Calculated properties

Sr<sub>2</sub>Ag<sub>4</sub>ZnAl<sub>3</sub> in P-4m2, point defect V<sub>Al</sub><sup>0</sup> (5-fold site), 40 atoms per supercell, pure elements as reference by r²SCAN+SOC (remark: doubtful: it includes the strain energy of another functional's geometry) => ΔE<sub>f</sub> 0.7 eV
Sn2Si3 in I-4m2, neutral Sn-on-Si antisite (site 1 of 3), 30-atom cell, Si-rich by r2SCAN => ΔE<sub>f</sub> -0.4 eV
TiNb2N3 in P-6m2, neutral Nb vacancy (site 3 of 3), 48-atom cell, from the pure elements by PBEsol => ΔE<sub>f</sub> 3.5 eV
GeAl<sub>2</sub>O<sub>4</sub> in Ama2, point defect V<sub>Ge</sub><sup>0</sup>, 42 atoms per supercell, pure elements as reference by PBEsol => ΔE<sub>f</sub> 4.7 eV
MgInGaTe<sub>4</sub> in I-4, point defect In<sub>Ga</sub><sup>0</sup>, 35 atoms per supercell, pure elements as reference by PET-MAD-S 1.6+D3(BJ) (machine-learned potential) => ΔE<sub>f</sub> -0.1 eV
Ga3Al4As7 in R3, neutral As vacancy (site 3 of 3), 28-atom cell, from the pure elements by MACE-MPA-0 (machine-learned potential) => ΔE<sub>f</sub> 3.3 eV
Ga3AlP3Sb in Amm2, neutral Ga-on-Al antisite, 32-atom cell, from the pure elements by SevenNet-l3i5 (machine-learned potential) => ΔE<sub>f</sub> 0.2 eV
K<sub>2</sub>MgCoH<sub>6</sub> in P-3, point defect Li<sub>i</sub><sup>0</sup>, 30 atoms per supercell, pure elements as reference by HSE06 (remark: doubtful: it includes the strain energy of another functional's geometry) => ΔE<sub>f</sub> 0.8 eV
CaIn<sub>6</sub>Sn in P4/mmm, point defect V<sub>Ca</sub><sup>0</sup>, 32 atoms per supercell, pure elements as reference by r²SCAN+SOC (remark: doubtful: it includes the strain energy of another functional's geometry) => ΔE<sub>f</sub> 1.8 eV
In<sub>7</sub>GaP<sub>7</sub>Sb in Cm, point defect In<sub>i</sub><sup>0</sup>, 32 atoms per supercell, pure elements as reference by r2SCAN => ΔE<sub>f</sub> 3.3 eV
GeSi13C2 in Cm, neutral Si vacancy (site 8 of 10), 32-atom cell, from the pure elements by r2SCAN => ΔE<sub>f</sub> 1.8 eV
TaPd<sub>7</sub> in C2/m, point defect V<sub>Pd</sub><sup>0</sup> (next to 8 Pd and 4 Ta), 32-atom host supercell, Pd-rich regime by PBEsol => ΔE<sub>f</sub> 1.9 eV
Ga<sub>3</sub>Al<sub>3</sub>N<sub>4</sub>As<sub>2</sub> in P3m1, point defect V<sub>Ga</sub><sup>0</sup> (next to 4 N), 36 atoms per supercell, pure elements as reference by LDA (remark: doubtful: it includes the strain energy of another functional's geometry) => ΔE<sub>f</sub> 0.9 eV
RuFeP<sub>4</sub> in P2/m, point defect V<sub>Fe</sub><sup>0</sup>, 24 atoms per supercell, pure elements as reference by MACE-MPA-0+D3(BJ) (machine-learned potential) => ΔE<sub>f</sub> 3.8 eV
In<sub>2</sub>Ga<sub>2</sub>PSb<sub>3</sub> in Cm, point defect P<sub>Sb</sub><sup>0</sup> (site 6 of 6), 48 atoms per supercell, pure elements as reference by HSE06 (remark: doubtful: it includes the strain energy of another functional's geometry) => ΔE<sub>f</sub> 0.0 eV
AgCu6In in P-6m2, neutral C interstitial, 24-atom cell, from the pure elements by r²SCAN+rVV10 => ΔE<sub>f</sub> 3.1 eV